Computed values

compound, system, method, remark, result
CH3CH2C adsorbed on Al/Cu-terminated θ-CuAl2(101), -, RPBE//rev-vdW-DF2, the same calculation in rev-vdW-DF2 missed its lab check, formation energy with CH4(g) and H2(g) as reference states 3.77 eV
"O adatom on Ru(0001) with a preadsorbed N,N′-dimethylacetamidinate coverage of 3.1 nm⁻²", "1.59 nm² cell, Me-amd: N,N'-dimethylacetamidinate", optB88-vdW//rev-vdW-DF2, the same calculation in rev-vdW-DF2 missed its lab check on clean surfaces, formation energy with H2O(g) and H2(g) as reference states -0.66 eV
Al(Me-amd)I adsorbed on Al-terminated Ni2Al3(10-11), "Me-amd: N,N'-dimethylacetamidinate", rev-vdW-DF2, this method missed its lab check, "formation energy relative to Al(s), CH4(g), NH3(g), HI(g) and H2(g) -0.04 eV"
SiF3* on Si-terminated HfSi(210) (cell axes b < c < a), -, r2SCAN+rVV10//rev-vdW-DF2, the same calculation in rev-vdW-DF2 missed its lab check, "E_form (ref. HF(g), SiH4(g), H2(g)) -5.02 eV"
CH3CHI adsorbed on a (111) rhodium surface already carrying 1.9 ethylcyclopentadienyl ligands per square nanometer, supercell area of 1.57 nm², r2SCAN+rVV10//rev-vdW-DF2, the same calculation in rev-vdW-DF2 missed its lab check on clean surfaces; the slab's lower magnetic state isn't used, "E_form (ref. CH4(g), HI(g), H2(g)) 0.92 eV"
an interstitial O2 molecule in amorphous In-Zn oxide (In:Zn = 1:2), "at a site beside a void where it rests at charge 0 as a triplet O2 molecule, with O bonded to Zn at 2.25 Å, Zn at 2.41 Å, and O bonded to no metal, Fermi level at the conduction band minimum, against O2 gas", HSE06 hybrid DFT, "a learned potential made the glass; not checked against measurements, and a related check on crystals missed; without dispersion; one site in one model", formation energy in charge state -2 0.39 eV
HCO on CO-precovered Ir(111) (3.9 CO/nm²), supercell area of 1.03 nm², RPBE//rev-vdW-DF2, the same calculation in rev-vdW-DF2 missed its lab check on clean surfaces, "E_form (ref. CH4(g), H2O(g), H2(g)) 2.11 eV; E_ads − E_ads(clean surface), positive if weaker 0.32 eV"
O-site F dopant in low-density a-InGaZnO4 (4.75 g/cc), "site-averaged, Fermi level at the conduction band minimum (n-type limit), ½F2 and ½O2 references", HSE06 hybrid DFT, "a learned potential made the glass; not checked against measurements; some of its traps are shallow in r2SCAN, and may ionise in a larger cell", formation energy in charge state -1 -0.08 eV
H interstitial close to the Ge(001)/SiO2 interface, "a-SiO2 at 1.0 Å from interface 2, q = +1 with 1 bonded O, q = -1 with 1 bonded Ge, Fermi level at E_V(Ge), against gas-phase H2 molecules", HSE06 hybrid DFT, "one site in one model; the H stays a proton, with its electrons on the stack's own atoms; not checked against measurements", defect formation energy in charge state 0 1.09 eV
"SiHCl2 on Si-precovered (13.7 nm⁻²), Si-terminated NbSi2(10-12)", supercell area of 1.53 nm², optB88-vdW//rev-vdW-DF2, the same calculation in rev-vdW-DF2 missed its lab check on clean surfaces; the surface itself rearranges; the layer has a lower arrangement that the search missed, "E_form (ref. HCl(g), SiH4(g), H2(g)) -2.70 eV; E_ads − E_ads(clean surface), positive if weaker -0.19 eV"
Ni(CH2CHCH2)Cp adsorbed on Ni-terminated δ-Ni2Si(100) (axes b < a < c) precovered with 1.9 CH2CHCH2 per nm², supercell area of 1.05 nm², rev-vdW-DF2, this method missed its lab check on clean surfaces, energy of formation relative to gaseous CpNi(C3H5) -2.03 eV
C_i near the a-Al2O3/a-InGaZn4O7 interface, "5.7 Å into the amorphous InGaZn4O7 from interface 2, bonded to 3 O at charge +4, bonded to 1 In + 2 O at charge +2, Fermi level at the VBM of amorphous InGaZn4O7, against graphite", HISS, one site in one model; includes a wider rearrangement of the stack; not converged with the cell's size; an unsure charge correction; its depth differs with its charge; not checked against measurements, defect formation energy in charge state +4 -9.59 eV
La on Si's site near the interface of SiO2 on Si0.75Ge0.25(001) strained to Si, "1.7 Å into the amorphous SiO2 from interface 1, at a site bonded to 4 O, Fermi level at the VBM of Si0.75Ge0.25, against double hcp La and Si", r2SCAN meta-GGA, one site in one model; not checked against measurements, defect formation energy in charge state -1 0.02 eV
F on O's site in amorphous Ga-Zn oxide (Ga:Zn = 1:2), "mean over 6 sites with 1 Ga + 2 Zn around the defect's anion, Fermi level at the conduction band minimum, against ½F2 and ½O2", HSE06 hybrid DFT, a learned potential made the glass; not checked against measurements, formation energy in charge state +1 -0.43 eV
"Ir adatom on Si-precovered (15.3 per nm²), Si-terminated IrSi(011) (axes b < a < c)", supercell area of 1.57 nm², RPBE//rev-vdW-DF2, the same calculation in rev-vdW-DF2 missed its lab check on clean surfaces; the surface itself rearranges; an adsorbed state may be short-lived; the layer is metastable, "E_f vs. bulk Ir -1.12 eV; E_ads − E_ads(clean surface), positive if weaker -2.20 eV"
RuH(PF3) adsorbed on the Al/Ru-terminated RuAl(110) surface, -, RPBE//rev-vdW-DF2, the same calculation in rev-vdW-DF2 missed its lab check; a ligand is bound by another atom than usual, "formation energy (reference phases: Ru(s), HF(g), PH3(g), H2(g)) -1.32 eV"